Simulation summary

According to PBEsol, In2GaAlN4 [Cm, #8] has a V/N of 13.1 Å³ per atom.